{"formula": "ZrSnS4", "sg": "C2/m", "case": "neutral interstitial Sn, 36-atom cell, from the pure elements", "xc": "HSE06+D3(BJ)", "remark": "doubtful: it includes the strain energy of another functional's geometry", "defect formation energy [eV]": 0.81}
{"formula": "V2Mo", "sg": "Fd-3m", "case": "neutral vanadium-on-Mo antisite, 24-atom cell, Mo-rich", "xc": "PBEsol", "defect formation energy [eV]": 0.01}
{"formula": "LiSn2BiSe4", "sg": "P2/m", "case": "neutral Bi-on-Li antisite, 32-atom cell, from the pure elements", "xc": "rev-vdW-DF2", "remark": "doubtful: it includes the strain energy of another functional's geometry", "defect formation energy [eV]": 2.43}
{"formula": "ZrNbAlC", "sg": "P-6m2", "case": "neutral H interstitial defect, 32-atom cell, from the pure elements", "xc": "PBEsol", "defect formation energy [eV]": -0.46}
{"formula": "Cd2Hg3Zn2Te7", "sg": "Cm", "case": "neutral vacant Te site (site 3 of 7), 42-atom cell, from the pure elements", "xc": "r²SCAN", "defect formation energy [eV]": 1.82}
{"formula": "In4Ga4PSb7", "sg": "Pm", "case": "neutral vacant Sb site (site 3 of 7), 32-atom cell, from the pure elements", "xc": "PET-MAD-S 1.6 (machine-learned potential)", "defect formation energy [eV]": 2.26}
{"formula": "Sr2Au4AgSn3", "sg": "P-4m2", "case": "neutral Sr-on-Sn antisite (5-fold site), 30-atom cell, from the pure elements", "xc": "r2SCAN+SOC", "remark": "doubtful: it includes the strain energy of another functional's geometry", "defect formation energy [eV]": 0.39}
{"formula": "Cu4ZnAl3", "sg": "Pmma", "case": "neutral Cu vacancy (site 1 of 2), 32-atom cell, from the pure elements", "xc": "PET-OMat-S (machine-learned potential)", "defect formation energy [eV]": 0.65}
{"formula": "Ni5AgIn9", "sg": "P31m", "case": "neutral In-on-Ni antisite (next to 8 In and 3 Ni), 30-atom cell, from the pure elements", "xc": "PBEsol", "defect formation energy [eV]": 1.79}
{"formula": "Co2PdNi", "sg": "I-4m2", "case": "neutral vacant Co site (site 2 of 2), 32-atom cell, from the pure elements", "xc": "r2SCAN+rVV10", "defect formation energy [eV]": 1.80}
{"formula": "CaSc2Pd2", "sg": "P4/mbm", "case": "neutral interstitial Pd, 30-atom cell, from the pure elements", "xc": "HSE06", "remark": "doubtful: it includes the strain energy of another functional's geometry", "defect formation energy [eV]": -0.93}
{"formula": "Ra2ZnBi2", "sg": "C2/c", "case": "neutral interstitial Zn, 30-atom cell, from the pure elements", "xc": "vdW-DF2", "remark": "doubtful: it includes the strain energy of another functional's geometry", "defect formation energy [eV]": 0.82}
{"formula": "Zr7C2N5", "sg": "C2/m", "case": "neutral vacant N site (site 1 of 3), 42-atom cell, from the pure elements", "xc": "r²SCAN", "defect formation energy [eV]": 3.39}
{"formula": "SnGe6Se3Te4", "sg": "Cm", "case": "neutral vacant Se site (site 1 of 3), 42-atom cell, from the pure elements", "xc": "OFR2", "remark": "doubtful: it includes the strain energy of another functional's geometry", "defect formation energy [eV]": 2.86}
{"formula": "AgBiW2O8", "sg": "I-4", "case": "neutral Li interstitial defect, 24-atom cell, from the pure elements", "xc": "r²SCAN", "defect formation energy [eV]": -0.54}
{"formula": "Y4PtSe2S", "sg": "P2/m", "case": "neutral Pt vacancy, 32-atom cell, from the pure elements", "xc": "PET-OMAD-S (machine-learned potential)", "defect formation energy [eV]": 2.33}
{"formula": "Y2AuIn8", "sg": "Cmmm", "case": "neutral Au-on-Y antisite, 33-atom cell, from the pure elements", "xc": "LDA", "remark": "doubtful: it includes the strain energy of another functional's geometry", "defect formation energy [eV]": 2.29}
{"formula": "WMoGeSi3", "sg": "P4/mmm", "case": "neutral Ge-on-Mo antisite, 48-atom cell, from the pure elements", "xc": "MS-PBEl", "remark": "doubtful: it includes the strain energy of another functional's geometry", "defect formation energy [eV]": 5.27}
{"formula": "Mn2FeTaO6", "sg": "R3", "case": "neutral Mn vacancy (site 2 of 2), 40-atom cell, from the pure elements", "xc": "MS-B86bl", "remark": "doubtful: it includes the strain energy of another functional's geometry", "defect formation energy [eV]": 1.58}
{"formula": "CaPS3", "sg": "R-3", "case": "neutral Ca interstitial, 40-atom cell, from the pure elements", "xc": "r2SCAN+D3(BJ)", "defect formation energy [eV]": -1.02}
{"formula": "Cr6AlP", "sg": "Pm-3", "case": "neutral vacant Al site, 32-atom cell, from the pure elements", "xc": "HSE06", "remark": "doubtful: it includes the strain energy of another functional's geometry", "defect formation energy [eV]": 3.28}
{"formula": "Zr2O", "sg": "P-3m1", "case": "neutral O interstitial, 27-atom cell, O-rich", "xc": "PBEsol", "defect formation energy [eV]": -5.72}
{"formula": "CeNiAs", "sg": "P-6m2", "case": "neutral vacant Ce site, 24-atom cell, from the pure elements", "xc": "HSE06", "remark": "doubtful: it includes the strain energy of another functional's geometry", "defect formation energy [eV]": 5.33}
{"formula": "KAlS2", "sg": "C2", "case": "neutral vacant K site, 32-atom cell, from the pure elements", "xc": "PBEsol", "defect formation energy [eV]": 3.70}
{"formula": "CoCuIn2", "sg": "P4/mmm", "case": "neutral In-on-Co antisite, 32-atom cell, from the pure elements", "xc": "PET-OMat-S (machine-learned potential)", "remark": "doubtful: it relaxed to a cell whose proportions differ from the given one's by over 8%", "defect formation energy [eV]": 1.59}
{"formula": "SrRhAs", "sg": "P6_3/mmc", "case": "neutral interstitial Sr, 24-atom cell, from the pure elements", "xc": "SCAN+rVV10", "remark": "doubtful: it includes the strain energy of another functional's geometry", "defect formation energy [eV]": 2.89}
{"formula": "MgHfPt2Sb2", "sg": "Fdd2", "case": "neutral vacant Hf site, 24-atom cell, from the pure elements", "xc": "r2SCAN+rVV10", "defect formation energy [eV]": 3.47}
{"formula": "LaCu2GaGe", "sg": "I4mm", "case": "neutral Cu vacancy, 25-atom cell, from the pure elements", "xc": "PBEsol", "defect formation energy [eV]": 1.04}
{"formula": "Pd7B3", "sg": "P63mc", "case": "neutral Pd vacancy (site 3 of 3), 40-atom cell, Pd-rich", "xc": "HSE06", "remark": "doubtful: it includes the strain energy of another functional's geometry", "defect formation energy [eV]": 1.72}
{"formula": "V6MoFe", "sg": "Pm-3", "case": "neutral Fe vacancy, 32-atom cell, from the pure elements", "xc": "r²SCAN", "defect formation energy [eV]": 3.24}
{"formula": "Zn2SiGeP4", "sg": "I-4", "case": "neutral P-on-Zn antisite (site 1 of 2), 40-atom cell, from the pure elements", "xc": "PBEsol", "defect formation energy [eV]": 3.18}
{"formula": "Mg8SiGe3", "sg": "Pm-3m", "case": "neutral vacant Ge site, 24-atom cell, from the pure elements", "xc": "LDA", "remark": "doubtful", "defect formation energy [eV]": 2.50}